DFT results

r2SCAN molecular dynamics run on Si(100)-(2×1), with one H on each dimer atom, then modified (added HF: 5.1 per nm²), recoil ejection of SiF3 from the surface, kick along the outward normal to the group SiF3 as a whole, which has 1 Si-Si bond to the surface and whose Si lies 1.48 Å below the highest atom, 1.18 nm² cell at 0 K, one trajectory after a recoil of 5.412 eV finished: greatest force pulling the SiF3 back = 2.22 eV/Å, rise of the SiF3 at the greatest force = 1.37 Å, angle of its flight from the normal (as the SiF3 comes clear) = 68 degrees, kinetic energy of its lateral motion (as the SiF3 comes clear) = 0.36 eV, kinetic energy of its rotation and vibration (as the SiF3 comes clear) = 0.24 eV, kinetic energy of the slab (as the SiF3 comes clear) = 0.78 eV